DFT results

NaLi2VO4 (space group I-42m) was studied in BLYP, where its electron band mass equals 2.18 m_e. Sr4BaS5 (space group I4/mmm) was studied in DFT-r2SCAN, where its electron band mass equals 0.45 m_e. K3Na3Sb2AsH3 (space group R3) was studied in r²SCAN+D3(BJ)-ATM, where its electron band mass equals 0.27 m_e. Li1 Rh1 Sn1 Zr1 (space group F4̄3m, no. 216) was studied in WC, where its electron band mass equals 2.70 m_e. Within DFT-PBEsol, O6 Pd1 Sr2 Te1 (space group C2/m, no. 12) is found to have an electron band mass of 2.81 m_e. Within DFT-HSE06, Cd1 Mg2 S6 Zn3 (space group P3m1, no. 156) is found to have an electron band mass of 0.25 m_e. Within DFT-PBEsol, NaSc2NbO6 (space group R3) (remark: doubtful: two programs disagree under PBEsol) is found to have an electron band mass of 2.52 m_e. CdHg3S3Se (space group R3m) was studied in DFT-HSE06, where its electron band mass equals 0.05 m_e. Within DFT-PBEsol, B2 Fe1 O6 Tl1 (space group R3̄, no. 148) (remark: not the ground state) is found to have an electron band mass of 1.30 m_e. As1 Ga5 N1 P3 (space group Imm2, no. 44) was studied in DFT-r2SCAN, where its electron band mass equals 0.12 m_e. Ag2 Cd1 S4 Zr1 (space group I4̄2m, no. 121) was studied in DFT (LDA), where its electron band mass equals 0.86 m_e. Within DFT-HSE06, AgInGeO4 (space group I-4) is found to have an electron band mass of 0.33 m_e. Within SCAN+rVV10, Nb1 O8 Si2 Y1 (space group I4̄, no. 82) (remark: doubtful) is found to have an electron band mass of 5.51 m_e. Within AM05, MgZn2Se3 (space group Imm2) is found to have an electron band mass of 0.13 m_e. As1 Ba1 O8 P1 Zr1 (space group Cm, no. 8) was studied in rev-vdW-DF2 (remark: doubtful), where its electron band mass equals 1.72 m_e. Sr5Se4Te (space group Immm) was studied in DFT-PBEsol (remark: doubtful), where its electron band mass equals 0.37 m_e.